ordered GaSb<sub>0.25</sub>As<sub>0.75</sub> [P-43m] was studied in DFT (PBE) (remark: doubtful), where its ρ equals 5.096 g/cm³.